Computed values

Calculations on B on Si's site near the interface of pseudomorphic Si0.75Ge0.25 on Si(001) (0.7 Å into the Si0.75Ge0.25 from interface 1) with TASK (remark: one site in one model; shallow levels aren't counted) yield a charge state with the lowest formation energy at every Fermi level in the Si0.75Ge0.25 gap of -1 e.
Calculations on a regular Hf atom (as a self-trapping site) near the interface of HfO2/SiO2 on Si0.75Ge0.25(001) strained to Si (0.7 Å into the amorphous SiO2 from interface 2, the first interface of SiO2 with HfO2, at a site bonded to 5 O) with HSE06 hybrid DFT (remark: one site in one model; shallow levels aren't counted) yield a charge state with the lowest formation energy at every Fermi level in the Si0.75Ge0.25 gap of 0.00 e.
Calculations on interstitial O near the interface of SiO2 on Si0.75Ge0.25(001) strained to Si (7.0 Å into the Si0.75Ge0.25 from interface 2, bonded to 2 Si at charge 0) with HSE06 hybrid DFT (remark: one site in one model; shallow levels aren't counted) yield a charge state with the lowest formation energy at every Fermi level in the Si0.75Ge0.25 gap of 0.00 e.